First-principles data

formula	symmetry	method	result
InGaTe	P3m1	r²SCAN+rVV10	states at Fermi level with spin-orbit coupling 0.29 per eV per atom
Y2Pd3Ga4	Cmce, No. 64	r2SCAN	states at the Fermi level 0.48 per eV per atom
Li2CoAlO4	C2/m, No. 12	r²SCAN+U	hole mass (along b) 4.0 m_e; hole mass (at 10° from c) 4.2 m_e; hole mass (at 10° from the normal to the bc plane) 10 m_e
calcium nitride fluoride (Ca2NF)	R3m, No. 160	r2SCAN	electrons per atom (filled shells, N 2p) 4.9; band centre from the valence band top (filled shells, N 2p) -0.51 eV; electrons per atom (filled shells, F 2p) 5.8; band centre from the valence band top (filled shells, F 2p) -5.96 eV
MgFe6Al6	Immm, No. 71	r2SCAN	states at the Fermi level 0.31 per eV per atom
Na3Cr2MoO6	C2/m, No. 12	r²SCAN+U	volume 10.7 Å³ per atom
Y6Ge2BiSe3	C2/m, No. 12	r²SCAN+rVV10	volume 25.7 Å³ per atom
Cs3GeCl7	P4/mbm, No. 127	HSE06	calculated band gap 3.50 eV
Ru2Rh6Pt	C2/m, No. 12	r2SCAN	mean Bader basin volume (Ru) 13.4 Å³; mean Bader basin volume (Rh) 13.7 Å³; mean Bader basin volume (Pt) 15.6 Å³
Ta10Nb	C2/m, No. 12	r2SCAN	bulk modulus 200 GPa
C11H11NO6	P-1, No. 2	r²SCAN+rVV10	distance to the next valence band 0.05 eV
antiperovskite La3AlC	-	r2SCAN	mean Bader basin volume (La) 26.0 Å³; mean Bader basin volume (Al) 46.3 Å³; mean Bader basin volume (C) 17.9 Å³
CaMg14FeO16	Pmmm, No. 47	r²SCAN+U	nearest neighbours (Fe–O) 2.02 Å; nearest neighbours (Mg–O) 2.02 Å; nearest neighbours (Ca–O) 2.14 Å
C3H5N7O2	Cc, No. 9	r²SCAN+rVV10	mean electron effective mass 7.00 electron masses
Fe4Co8Ga3Ge	R-3m, No. 166	r²SCAN with spin–orbit coupling	magnetic anisotropy constant -0.043 MJ/m³; magnetic anisotropy energy -0.0041 meV per magnetic atom; spin magnetisation 1.36 T
Zr3NiAu2Al3	P-62m, No. 189	r2SCAN	interband ε2 (0.5 eV) 39; interband ε2 (0.75 eV) 55; interband ε2 (1 eV) 51; interband ε2 (1.25 eV) 33; interband ε2 (1.5 eV) 24; interband ε2 (2 eV) 24